DFT results

Compound; Space group; System; Method; Ionization potential [eV]; lab value
ZnInGaO4; Cmcm; (0 0 1) face, top layer a half-occupied layer of InO2, then ZnGaO2, from the bulk band edges; r2SCAN; 6.08; -
AlNb4Te4Se4; F-43m; (1 1 1) face, top layer Al, then Se, from the bulk band edges; HSE06; 5.70; -
MnSn4Te5; I4; (100) surface, ending in SnTe over MnTe, from the bulk band edges; HSE06; 4.31; -
Cs3NiF7; P4/mbm; (1 1 0) face, top layer a half-occupied layer of Cs2F2, then Cs, from the bulk band edges; r2SCAN+U; 5.96; -
Ca3Ga2Ge4O14; C2; (20-1) surface, ending in O over Ca and O, from the bulk band edges; HSE06; 7.41; -
Sr4OCl6; P63mc; (11-20) face, top layer Cl (out of SrCl2), then SrCl (out of SrCl2) and Sr2OCl2, from the bulk band edges; r2SCAN+rVV10; 6.70; -
MgZnSn2As4; I-4; (001) surface, ending in half a plane of As over ZnSn, from the bulk band edges; r2SCAN+rVV10; 5.24; -
Zn5SeS4; I-4m2; (001) surface, ending in half a plane of Zn over S, Zn, S, Zn and Se, from the bulk band edges; HSE06; 6.08; -
Mn2SnS4; Cmmm; (0 1 0) face, top layer Mn2S2, then SnS2, from the bulk band edges; r2SCAN; 5.48; -
C4H12N2O10P2V2; P21/c; (0 0 1) face, top layer a half-occupied layer of H, then 2 H and VO, from the bulk band edges; r2SCAN+U+rVV10; 5.05; -
BaZn3(BO3)2F2; P-3; (0001) surface, ending in Zn over BO3, from the bulk band edges; HSE06; 7.05; -
Ca2ZrO4; Pbam; (1 1 1) face, top layer 2 O, then CaO, from the bulk band edges; HSE06; 5.99; -
elpasolite Cs2NaBiF6; -; (1 0 0) face, top layer Cs2F2, then NaBiF4, from the bulk band edges; r2SCAN; 5.50; -
galena (PbS); Fm-3m; (210) surface, ending in PbS over PbS, from the bulk band edges; r2SCAN+rVV10; 4.39; PbS (Fm-3m): ionisation energy = 5 eV (photoemission threshold)
BaLa2CoS5; I4/mcm; (0 0 1) face, top layer a half-occupied layer of S, then BaCo, from the bulk band edges; r2SCAN; 6.03; -
CuTi2O5; C2/c; (510) surface, ending in 3 O (out of Ti2O4) over 2 Cu, O, Ti2O2 (out of Ti2O4) and Ti2O4, from the bulk band edges; r2SCAN; 6.64; -